DFT results

Crystal	Symmetry	Method	Net moment [μB/atom]
HfTaMoBi	I4/mmm	PBEsol	0.00
Pt6Cu3H	Pmmn	r²SCAN	0.00
Ir2Cu3Ge2	Ibam, orthorhombic	r²SCAN	0.00
CsAgTe	Pmma	r2SCAN+rVV10	0.00
AgAu2Zn2	C2/m, monoclinic	r²SCAN	0.00
K8Tl3MgTaO3F12	I4mm, tetragonal	r²SCAN	0.00
Y2Ta2O5N2	I4_1/amd, tetragonal	r²SCAN	0.00
Zr2TiO6	P4_2/mnm, tetragonal	r²SCAN	0.00
AuZn16Sn8Si8P31	P1, triclinic	r²SCAN	0.00
Mn2CrMo2O12	Pbcn, orthorhombic	r²SCAN	0.00
MoNiPd	Pmmn, orthorhombic	r²SCAN	0.00
Zr3Si2	P4/mbm, tetragonal	LDA	0.00